Calculated properties

Formula; Functional; Remark; Forward energy barrier measured from the nearest reactant-side minimum along the reaction path [eV]; Reverse barrier height measured from the first local minimum past the saddle point [eV]
reaction COH* → OH* + C* on RuAl(110); non-spin-polarized r2SCAN+rVV10//rev-vdW-DF2; "the same calculation in rev-vdW-DF2 missed its lab check; these minima needn't be the lowest"; 0.926; 1.385